PBE gives trigonal C₆Mo₃TaW₂ (P3m1) (ε_biax = -0.75% in the (0001) plane) a cell volume per atom of 10.5 A^3/atom.

LDA predicts that orthorhombic TiSiO₄ (titanium orthosilicate) (Cmmm) (ε_biax = -3% in the (001) plane) (remark: without LO-TO splitting) has a highest phonon wavenumber at q = 0 (without LO–TO splitting) of 935 cm^-1.

MACE-MPA-0 (machine-learned potential) gives hexagonal CuTi (P-6m2) an elastic stiffness coefficient c11 of 128.9 GPa, an elastic stiffness coefficient c12 of 153.9 GPa, an elastic stiffness coefficient c13 of 86.10 GPa, an elastic stiffness coefficient c33 of 188.0 GPa and an elastic stiffness coefficient c44 of 23.05 GPa.

In experiments on Si0.5Ge0.5 (alloy, amorphous), the optical gap is 1.43 eV (film, hydrogenated a-Si,Ge:H, about 50 at.% Ge, magnetron sputtered, Tauc plot). PBE predicts that zincblende GeSi (F-43m) has a calculated band gap of 0.57 eV.

PBEsol predicts that hexagonal C₂SiTa (P6₃mc) (P = 5 GPa) has an average DOS within approximately ±0.2 eV of the Fermi level of 0.336 states/eV per atom.

As measured, unstrained NbRh (B19, Pmma) has a band gap of 0 eV (a metal, no gap). SCAN predicts that NbRh (Pmma) (+1% uniaxial strain along [010]) has a calculated band gap of 0.00 eV.

GFN1-xTB (tight binding) gives 1T-platinum disulphide a lowest zone-centre optic mode frequency (negative when imaginary) of -252.0 cm^-1.

PBEsol predicts that trigonal HfN₄Zr₃ (P-3m1) (P-3m1 ordered phase, 12% dissimilar pairs) has a cell volume per atom of 11.7 A^3/atom.